HgCd2 (space group #139) | r²SCAN+rVV10 | elongation of the equilibrium morphology: 1.51 | flatness of the equilibrium crystal shape: 1 | dominant facet family's share of the equilibrium crystal shape (ECS) area: 50 % | weighted surface energy of the Wulff shape: 0.64 J m-2 | formation energy ΔE_f for a 5 nm crystallite: 0.108 eV/atom | sphericity of the Wulff shape: 0.90
Sc3IrAl3Si2 (space group #189) | r2SCAN meta-GGA | elongation of the equilibrium morphology: 1.22 | flatness of the equilibrium crystal shape: 1 | dominant facet family's share of the equilibrium crystal shape (ECS) area: 48 % | weighted surface energy of the Wulff shape: 1.625 J m-2 | formation energy ΔE_f for a 5 nm crystallite: -0.712 eV/atom | sphericity of the Wulff shape: 0.96